| Formula | Symmetry | Case | Method | Result |
|---|---|---|---|---|
| monoclinic Sr-Ga compound Sr2Ga | #12 | - | r²SCAN | r2SCAN electron-phonon resistivity at 300 K in the lowest-resistivity direction, including any SOC correction 46.85 micro-ohm cm |
| rhombohedral Na-Ca compound Na5Ca2 | #166 | spin-orbit: if heavy | r²SCAN | r2SCAN electron-phonon resistivity at 300 K in the lowest-resistivity direction, including any SOC correction 5.31 micro-ohm cm; maximum-to-minimum directional resistivity ratio from r2SCAN with any spin-orbit coupling correction 1.33; ρph(77 K) from Ziman's formula (r2SCAN, with any SOC correction) 1.24 micro-ohm cm; phonon-limited TCR at 300 K (r2SCAN, including any SOC correction) 0.348 % per K; Drude relaxation time at 300 K (r2SCAN, with any spin-orbit correction) 33.7 fs; r2SCAN plasma energy including any spin-orbit correction 4.77 eV |
| rock-salt ScC | Fm-3m | spin-orbit: if heavy | r²SCAN | r2SCAN electron-phonon resistivity at 300 K in the lowest-resistivity direction, including any SOC correction 11.18 micro-ohm cm; maximum-to-minimum directional resistivity ratio from r2SCAN with any spin-orbit coupling correction 1.00; phonon-limited electrical resistivity at 77 K from the Ziman formula 0.41 micro-ohm cm; phonon-limited TCR at 300 K (r2SCAN, including any SOC correction) 0.478 % per K; Drude relaxation time at 300 K (r2SCAN, with any spin-orbit correction) 8.5 fs; r2SCAN plasma energy including any spin-orbit correction 7.19 eV |
| monoclinic Ca-Rh-Al compound Ca2Rh2Al | #15 | spin-orbit: if heavy | r²SCAN | r2SCAN electron-phonon resistivity at 300 K in the lowest-resistivity direction, including any SOC correction 18.24 micro-ohm cm; maximum-to-minimum directional resistivity ratio from r2SCAN with any spin-orbit coupling correction 1.39; ρph(77 K) from Ziman's formula (r2SCAN, with any SOC correction) 3.92 micro-ohm cm; phonon-limited TCR at 300 K (r2SCAN, including any SOC correction) 0.358 % per K; Drude relaxation time at 300 K (r2SCAN, with any spin-orbit correction) 18.6 fs; r2SCAN plasma energy including any spin-orbit correction 3.44 eV |